Simulation summary

Compound  Case  Functional  Remark  Si 2p3/2 core-level binding energy (CLBE, from the surface's pre-adsorption vacuum level, aligned to one measured peak) [eV]  ΔEB(Si 2p3/2) relative to the substrate line [eV]
Si(100)-(2×1), with one Cl on each dimer atom  surface Si atom (bonded to Cl and 2 Si, and to F of the adsorbate; 1.7 Å below the adsorbate-free surface's top heavy atom; one of 2 alike) beside reacted F2 (split into 2 × F (on Si)), coverage 0.85 per nm²  HSE06 ΔSCF on r2SCAN+rVV10 geometries  other products may be lower  107.03  1.96
surface of dried amorphous SiO2, with exposed Si atoms under strain and 1.4 free OH per square nanometre  surface Si atom (bonded to 3 O, and to O of the adsorbate; 1.3 Å below the adsorbate-free surface's top heavy atom) beside reacted MoOCl4 (inserted into a surface Si-O bond), coverage 0.69 per nm²  HSE06 ΔSCF on r2SCAN+rVV10 geometries  its lab check passed, but had no case like this; one small patch, and a learned potential made the glass; the surface is metastable, as it has a lower form; other products may be lower  109.17  0.32